dissociation of Ru(CO)5* into Ru(CO)4* and CO* on the Al-terminated RuAl(100) slab precovered by CO at 6.2 per nm², periodic surface cell of 1.61 square nanometres; RPBE//rev-vdW-DF2 (remark: the top lies below the separated reactants or products); energy of the transition state less that on the clean surface, both relative to the gas: 0.77 eV
In replacing Hf near the interface of an amorphous HfO2 layer on amorphous InGaZnO4, a-HfO2 side, 1.5 Å from interface 1, site with 6 O nearest neighbors; DFT (r2SCAN) (remark: one site in one model; a metastable level in HSE06; includes a wider rearrangement of the stack; involves a charge at which the stack's own anions bond to each other; not converged with the cell's size; the same calculation in HSE06 missed its lab check); transition level above valence band of amorphous InGaZnO4 (+1/0): 1.01 eV
addition VOCl3(g) + BCl3(g) → V(BCl2O)Cl4(g); ωB97X-D3(BJ); B-Cl distance (broken bond, in the product): 3.44 Å; B-Cl Mayer bond order (broken bond, in the product): 0.00; V-Cl distance (new bond in the product): 2.16 Å; V-Cl Mayer bond order (new bond in the product): 1.14; B-O distance (new bond in the product): 1.35 Å; B-O Mayer bond order (new bond in the product): 1.23
a-In-Ga-O (cation ratio In:Ga = 1:2), O atom (bonded to 1 In and 2 Ga; 3.08 Å from the defect) at interstitial H (charge -1; as a hydroxyl; nearest metals Ga at 2.5 Å, Ga at 2.6 Å, In at 2.7 Å, In at 3.2 Å and Ga at 3.2 Å); DFT (r2SCAN) (remark: not checked against measurements; a learned potential made the glass; metals trap two of the electrons, and in HSE06 such forms are almost never as stable as charge +1; without the cell's charged background, about 0.2 eV higher per unit of positive charge; with the core hole its sign may differ); initial-state O 1s binding-energy shift (relative to its element's mean in the defect-free film): 0.52 eV; initial-state O 1s binding-energy shift (relative to the same atom without the defect): -0.30 eV
diffusion of carbon in bulk molybdenum; rev-vdW-DF2 (remark: the same calculation in r2SCAN missed its lab check); activation energy including any defect formation: 1.26 eV
HfO2 [Pca21], Y on Hf's site next to Zr on Hf's site, charge 0, spin 1/2, about C1 symmetry, nucleus: Hf with 7 O at 2.08 to 2.21 Å, 2.13 Å from the atom with the most spin; PBEsol on HSE06 geometries (remark: the electron may be partly the host's own; the isotropic part lacks core polarization); isotropic ¹⁷⁷Hf hyperfine coupling a: -13.0 MHz; axial ¹⁷⁷Hf hyperfine coupling b (A∥ = a + 2b): -0.37 MHz
Au grain-boundary self-diffusion along the Σ9(114)[1-10] symmetric tilt boundary of fcc Au; RPBE (remark: the same calculation in r2SCAN missed its lab check); formation energy of the Au vacancy: 0.29 eV; formation energy of the Au self-interstitial: 1.01 eV
bulk CuCl [F-43m], etch reaction CuCl(s) + 2 SMe2(g) → CuCl(SMe2)2(g); RPBE//r²SCAN+rVV10 (remark: only r2SCAN+rVV10 has a lab check's verdict); overall reaction energy per atom removed: -0.43 eV
an N dangling bond (backed by two Si) with Se in place of the N near the interface of nitrided SiO2 on Si(110), 0.2 Å into the Si from interface 2; HISS (remark: one site in one model; shallow levels aren't counted); stable charge across the gap of Si: 0.00 e
gaseous NiMe2(tmeda), name: dimethyl(tetramethylethylenediamine)nickel; ωB97M-V without VV10//ωB97X-D3(BJ); dipole moment: 6.92 D
cubic Y2O3 [Ia-3], Ca on Y's site, charge 0, spin 1/2, on the Y site with 6 O at a mean 2.28 Å, about C1 symmetry, nucleus: O with 3 Y at 2.30 to 2.53 Å and 1 Ca at 2.52 Å, with the most spin; hybrid DFT (HSE06) (remark: a lower, rearranged state exists); principal ¹⁷O hyperfine value (smallest in size): 79.2 MHz; principal ¹⁷O hyperfine value (middle in size): 80.4 MHz; principal ¹⁷O hyperfine value (largest in size): -268 MHz; core-polarization part of the isotropic ¹⁷O hyperfine coupling: 98.7 MHz
free-standing rs-AlN(100) (bulk space group Fm-3m, thickness of 8 cation layers), 2 adsorbed HF per face in a 2×2 cell (32 Å²); r²SCAN+rVV10 (remark: not checked against measurements; it may have no barrier to the lower form; sensitive to the arrangement of H; only metastable; the k-mesh can miss a band edge); electron affinity (from the bulk band edge, mean of both faces): 2.29 eV
O interstitial near the amorphous ZrO2/amorphous Al2O3 interface, 5.3 Å into the amorphous ZrO2 from interface 1, bonded to 1 O + 2 Zr at charge +2, bonded to 3 Zr at charge -2, Fermi level at the VBM of amorphous ZrO2, against O2 molecules; HISS (remark: one site in one model; not checked against measurements); formation energy (charge +1): -1.53 eV; formation energy (charge 0): 0.51 eV
(101)-oriented alpha-cristobalite SiO2 with 4.9 Q3 Si-OH surface sites per nm², loss peak (mostly the O-H stretch of weakly hydrogen-bonded OH bonded to Si; the lower in wavenumber of 2 such) in the infrared difference spectrum (after less before, reacting groups only, field normal to the surface, 20 cm-1 line width) of the step O-H* + SiMe2(NMe2)2 → O-SiMe2(NMe2)* + HNMe2, slab model with a cell area of 1.6 nm²; r²SCAN+rVV10 (remark: such values missed their lab check in r2SCAN+rVV10; the product may have lower forms); harmonic wavenumber: 3696 cm-1
CoCl2* → CoCl* + Cl* on Al/Co-terminated CoAl(110) with 6.6 preadsorbed CH3 per nm², periodic surface cell of 0.91 square nanometres; optB88-vdW//rev-vdW-DF2 (remark: this method puts whole depositions too far uphill; the layer rearranges into a higher form than its reference, and a lower one may exist); reaction energy (each species adsorbed separately): -0.15 eV
a Si vacancy near the interface of HfO2/SiO2 on Si(110), 2.8 Å into the Si from interface 1, the upper (110) face of Si against SiO2, at a site bonded to 4 Si; TASK (remark: one site in one model; shallow levels aren't counted); stable charge across the gap of Si: 0.00 e
amorphous 1:4:1 indium-gallium-zinc oxide, Ga atom (bonded to 4 O at 1.80 to 1.84 Å), sample 4, generated by quenching, no defect introduced; LAK on r²SCAN geometries (remark: such values missed their lab check; a learned potential made the glass); quadrupole coupling C_Q of ⁷¹Ga: 12.2 MHz
the aqueous oxidation of the Si-Si bond of Si(SiH3)(OH)2-SiH3 (a cluster model of silicon) by H2O2, 2 further explicit waters, etchant at 1 mol/L, multistep oxidation; B3LYP-D4/C-PCM (remark: this method missed its lab check); Gibbs energy rise at 25 °C (between the two points that set ωB97M-V's barrier): 72.2 kJ/mol
Si-I, S–Se defect pair (S(Si)–Se(Si)), charge +2, C3v symmetry, atom: the defect's S, with 3 Si as neighbours; DFT (r2SCAN); single-atom (Einstein) wavenumber (stiffest axis, with all other atoms held): 305 cm-1; single-atom (Einstein) wavenumber (middle axis, with all other atoms held): 302 cm-1; single-atom (Einstein) wavenumber (softest axis, with all other atoms held): 192 cm-1; single-atom (Einstein) wavenumber (stiffest axis, with all other atoms held, 64-site cell, one k-point): 310 cm-1
monoclinic ZrO2 [P21/c], Ca on Zr's site next to Cl on O's site, charge 0, spin 1/2, on the O site with 3 Zr at a mean 2.09 Å, about C1 symmetry, nucleus: Zr with 7 O at 2.07 to 2.29 Å and 1 Cl at 2.87 Å, 2.13 Å from the atom with the most spin; hybrid DFT (HSE06) (remark: this charge is never the stable one; the isotropic part is numerically unsure by about 3 MHz; the isotropic part lacks core polarization); isotropic ⁹¹Zr hyperfine coupling a: 7.73 MHz
2H-MoSe2 (space group P63/mmc) with Br replacing 2.08% of the Se atoms (6.7×10²⁰ cm⁻³), periodically doped bulk layered solid, neutral dopants, cell held at the pristine r2SCAN+rVV10 size and shape, no spin-orbit interaction; HSE06 on r²SCAN+rVV10 geometries (remark: not checked against measurements); calculated band gap of the undoped host: 1.388 eV
ceria (CeO2) [Fm-3m, cubic], K-on-Ce substitution (K(Ce)); DD-RSH-CAM (remark: r2SCAN misplaces the host's 4f levels); transition level above valence band (+1/-1): 1.82 eV; transition level below conduction band (+1/-1): 3.31 eV; transition level above valence band (-1/-3): 1.93 eV; transition level below conduction band (-1/-3): 3.21 eV
an O vacancy near the interface of orthorhombic HfO2(100) on amorphous SiO2, 5.8 Å into the orthorhombic HfO2 from interface 1, at a site bonded to 3 Hf; HISS (remark: one site in one model; the same calculation in HSE06 missed its lab check); effective correlation energy U (charge +1): 0.48 eV; effective correlation energy U (charge 0): 1.32 eV; effective correlation energy U (charge -1): 0.04 eV
originally adsorbate-free amorphous Al2O3 following oxygen-to-chlorine exchange (7.2 O removed per nm², 2 Cl added per O removed), reaction O(surface) + 2 HCl(g) → 2 Cl(surface) + H2O(g), in-plane supercell area: 1.11 nm2; r²SCAN+rVV10 (remark: not checked against measurements; a rebuilt layer, which a real surface needn't reach; one patch of a glass that a learned potential made); mean reaction energy (from 5.4 per nm² up to this coverage): 0.13 eV
SiH3CH3* → CH3* + SiH3* on the Co/Si-terminated CoSi(100) surface with 20.5 preadsorbed Co atoms/nm², periodic surface cell of 1.17 square nanometres; optB88-vdW//rev-vdW-DF2 (remark: not checked against measurements; a pose with a barely broken bond is lower; an adsorbed state may be short-lived; it may split as it lands); reaction energy (each species adsorbed separately): -0.34 eV
F⁻ attack on a TaO(OH)2-OTaO(OH)2 cluster representing Ta2O5 with Ta–O bond rupture in aqueous medium, microsolvated by 6 extra waters, 1 mol/L etchant, metal binds the entering ligand first; LC-ωPBE-D3(BJ)/SMD//B3LYP-D4 (remark: this method missed its lab check; the metal has fewer neighbors than in many solids, so may react far more easily than its film; the metal may hold too few waters; ωB97M-V's barriers on metals are below measured ones; forms with a further bridge, which can be much lower, were left out); Gibbs energy barrier at 25 °C (largest rise from the reactants or any minimum reached first): 56.0 kJ/mol; log10 of the Eyring rate per bond in s⁻¹ (25 °C, 1 mol/L of etchant): 3.0
amorphous Al3O3N, one Ne atom, at one cell's bottleneck, in a ring of 5 Al, 1 N and 4 O atoms, centred 1.07 Å from the nearest atom of the undisturbed glass, closest contact Ne to Al 2.10 Å; rev-vdW-DF2 on r²SCAN+rVV10 geometries (remark: not checked against measurements; a learned potential made the glass; bonds of the glass change); barrier to permeation (highest point of the easiest path through the glass, relative to the free gas): 3.31 eV; barrier to diffusion (highest point of the easiest path through the glass, relative to the lowest site): 2.52 eV
the reaction (CH3)2NNH2* → CH3N(CH2)NH2* + H* on Ir(111) precovered with 3.1 acac per nm², 1.61 nm² cell, acac: acetylacetonate; rev-vdW-DF2 (remark: this method missed its lab check on clean surfaces' barriers; the layer has a lower arrangement that the search missed; the layer rearranges into a higher form than its reference, and a lower one may exist; the search may have missed a lower arrangement of the layer); activation barrier from the adsorbed reactant: 0.99 eV; energy of the transition state relative to the gas-phase reactant: 0.56 eV
amorphous 5:1:6 indium-gallium-zinc oxide, O atom (bonded to 3 In at 2.01 to 2.07 Å), sample 5, generated by quenching, no defect introduced; r²SCAN with semicore states (remark: such values missed their lab check; a learned potential made the glass); quadrupole coupling C_Q of ¹⁷O: 5.20 MHz
non-crystalline SiOCN with 11 atom % H (represented by Si40O40N18C10H14), reaction Si-C + HCl → Si-Cl + H-C of one molecule with one Si-C bond, at one 1.98 Å bond picked for a low product, with the attacked Si bonded to 2 O, 1 N and 1 C, and the leaving C to 2 H and 2 Si at angles of 97°, 109° and 140° to the bond; r²SCAN+rVV10 (remark: barely checked against measurements; the glass is a bond-switching model; other bonds change too; probably about 0.2 eV too low, to judge by coupled cluster on molecules); transition-state energy (relative to the free gas and the empty glass): 1.26 eV; activation barrier (from the molecule's lowest state beside the bond): 1.83 eV
gas-phase abstraction Rh(EtCp)(CO)2 + Cl → Rh(cyclo[C(CH2CH2)CHCHCHCH])(CO)2 + HCl; PW6B95-D3(BJ)//ωB97X-D3(BJ) (remark: the same calculation in ωB97M-V missed its lab check on activation energies; the saddle lies below the separated products); activation enthalpy at 298 K (from separated reactants, doublet path): -24.5 kJ/mol
substitutional Rh at the Co site 3.8 Å below the Co/Si-terminated CoSi2(110) surface; BEEF-vdW on rescaled rev-vdW-DF2 geometries (remark: the same calculation in rev-vdW-DF2 missed its lab check on pure metals); substitution energy (Rh taken from solid Rh, Co returned to ferromagnetic solid Co): 0.04 eV